Computed values

crystal; system; theory; remark; C_Q (e²qQ/h) of ¹⁷O [MHz]
InGaZnO4 (amorphous, quench rate = 3 K/ps); "O atom (bonded to 2 Ga and 1 Zn; 2.61 Å from the defect) at interstitial H (charge -1; as H on metal; nearest metals Zn at 1.8 Å, Zn at 2.0 Å, Ga at 2.0 Å, Ga at 2.8 Å and Zn at 3.1 Å)"; LAK on r2SCAN geometries; "such values missed their lab check; a learned potential made the glass; usually not the lowest form at this charge"; -5.46